[GW (G0W0@PBEsol)] anatase HfO₂ (#141): calculated Eg = 6.4 eV [lab value: HfO2 (phase not stated): band gap = 6.0 eV]
[LDA] TiGe₂ (#71), lattice fixed to that of TiSi₂: calculated Eg = 0.0 eV [lab value: unstrained TiGe2 (Fddd): band gap = 0 eV (metallic, no gap)]